Simulation summary

| Compound | Space group | Case | Theory | VBM depth below vacuum [eV] |
|---|---|---|---|---|
| strontium thiogallate (011) | Cccm | - | DFT (r2SCAN) | 6.7 |
| LiLuW2O8 | P2/c | (100) surface | r2SCAN+rVV10 | 7.4 |
| calcium pyrotantalate (110) | C2/m | - | DFT (r2SCAN) | 6.8 |
| Ga₂GeO₅ (110) | P2₁/c | - | r2SCAN+rVV10 | 7.9 |